DFT-r2SCAN gives the (110) surface plane of Ba3ZnN2O (space group P4/mmm) (11.5 Å thin film) a valence band maximum below the vacuum level of 2.4 eV.

HISS gives the (010) surface plane of Zn5SSe2Te2 (space group Cm) (4.1 Å thin film) a valence band maximum below the vacuum level of 6.5 eV.

N12 predicts that a nanosheet of PbZnTe2 (space group R3m) (2L) (remark: doubtful) has a valence band maximum below the vacuum level of 5.0 eV.

vdW-DF2 predicts that the (110) surface plane of MgCN2 (space group I-42d) (6.3 Å thin film) has a valence band maximum below the vacuum level of 6.7 eV.

DFT-r2SCAN gives the (001) surface plane of Ba2SnTe3 (space group C2/c) (18.1 Å thin film) a valence band maximum below the vacuum level of 4.0 eV.

optB88-vdW predicts that the (11-20) surface of SrBi2O6 (space group P-31m) (11.2 Å film) has a valence band maximum below the vacuum level of 7.2 eV.

HISS predicts that the (100) surface plane of SrAgTeF (space group P4/nmm) (4.3 Å thin film) has a valence band maximum below the vacuum level of 4.6 eV.

DFT-HSE06 predicts that the (11-20) surface plane of BeCd4SSe4 (space group R3m) (8.2 Å thin film) has a valence band maximum below the vacuum level of 6.4 eV.

WC predicts that a (001)-oriented slab of RhAsTe (~12 Å thick) has a valence band maximum below the vacuum level of 4.8 eV.

rVV10 gives a sheet of Hf3Ti2S5Se5 (space group Cm) (1 layer) a valence band maximum below the vacuum level of 5.7 eV.

HSEsol predicts that the (100) surface plane of CsAgCl2 (space group P4/nmm) (9.9 Å thin film) has a valence band maximum below the vacuum level of 6.3 eV.

DFT-PBEsol gives the (001) surface plane of BaMgO2 (space group Pnma) (12.0 Å thin film) a valence band maximum below the vacuum level of 4.9 eV.